formula, symmetry, theory, shear elastic modulus [GPa], E [GPa]
Cu2PdO4, I41/a, r2SCAN+U, 23, 57
FeCoB2, Pmc21, DFT-r2SCAN, 155.3, 393
CoAlB2O6, C2/c, r2SCAN+U, 197, 480
ZnGaAsS, R3m, r2SCAN+rVV10, 41, 105
Li3Pd4Be16Si, P-43m, DFT-r2SCAN, 116, 269
Sc2Zr3Pt3, P63/mcm, DFT-r2SCAN, 26.1, 73.5
AgCu3O2, Ibam, r2SCAN+U, 5, 13
Sr3AgHBrF3, Imm2, DFT-r2SCAN, 15, 38